Simulation summary

r2SCAN-D4/SMD//B3LYP-D4 with no outer waters run on aqueous equilibrium [Ce(H2O)9]⁴⁺ + C2H3O2⁻ ⇌ [Ce(C2H4O2)(OH)(H2O)7]³⁺ + H2O, ligand, in any protonation state: acetate (remark: the same calculation in ωB97M-V/SMD missed its lab check; the method's mean absolute error on like measurements is 8.8 log units) finished: log10 of the stability constant at 25 °C = 15.4
RPBE + transition-state theory with r2SCAN vibrations run on Si adatom on the Si termination of C49-ZrSi2(021), ideal cut (remark: the same calculation in r2SCAN missed its lab check on pure metals' adatoms; another, rearranged cut of this plane is lower; this ideal face wouldn't be stable in equilibrium) finished: log10 of the defect diffusion coefficient along [100] in cm²/s at 300 °C = -4.0